Computed values

[DFT (PBEsol)] At3 Ga2 (#141), +1.5% biaxial strain parallel to (110) (remark: doubtful): density of states within about 0.2 eV of the Fermi level = 0.131 states/eV per atom
[DFT-LDA] ZrTiSe2Te2 (P3m1), +1% uniaxial strain along [11-20], other dimensions held: computed band gap = 0.00 eV
[MS1] ScAl5N6 (P-4m2): formation energy = -1.47 eV/atom
[MACE-MPA-0 (machine-learned potential)] Mo2RuNi (Pmmm): lowest optical phonon at the zone centre (negative if imaginary) = 93.97 cm⁻¹
[HSE06 hybrid DFT] iron disilicide (#123), -2% axial strain in the [001] direction: density of states within about 0.2 eV of the Fermi level = 0.323 states/eV per atom, mean Fermi velocity = 3.132 10⁵ m/s, energy relative to the unstrained cell = 7.492 meV/atom, uniaxial stress, positive in tension = -10.05 GPa
[HSEsol] In1 O2 Rb1 (#160) (remark: doubtful): hole mass (harmonic mean over directions) = 1.643 m_e
[BEEF-vdW] N1 Ni1 Si1 Y1 (#129), with the lattice vectors of LaNiSiN: density of states within about 0.2 eV of the Fermi level = 0.449 states/eV per atom
[MACE-MPA-0 (machine-learned potential)] Mn6SSe2Te3 (Pm) (remark: not the ground state): shear modulus (Hill average) = 14.73 GPa, Young's modulus (Hill average) = 39.32 GPa, Poisson's ratio (Hill average) = 0.335, longitudinal speed of sound in a polycrystal = 3.708 km/s, transverse speed of sound in a polycrystal = 1.847 km/s, elastic Debye temperature = 201.0 K
[MS-B86bl] Al2 O1 Y6 (#225): formation energy = -0.79 eV/atom
[PBEsol+DMFT] Hf3 In1 Ti2 (#65): largest lasting moment of a d shell in the paramagnet = 0.241 μB, largest instantaneous moment of a d shell = 1.649 μB, mass enhancement of the quasiparticles = 1.122
[EAM (force field)] L10 NiFe, +3% axial strain in the [100] direction: lowest optical phonon at the zone centre (negative if imaginary) = 398.0 cm⁻¹
[PET-OMat-S (machine-learned potential)] RbLiCl2 (P4/nmm): formation energy = -2.03 eV/atom